First-principles data

r2SCAN predicts that an O vacancy near the interface of SiO₂ on relaxed Si₀.₅Ge₀.₅(001) (within a-SiO₂, 3.1 Å beyond interface 1, first shell of 2 Si) (remark: one site in one model; shallow levels aren't counted) has a stable charge state across the Si₀.₅Ge₀.₅ band gap of 0.00 e.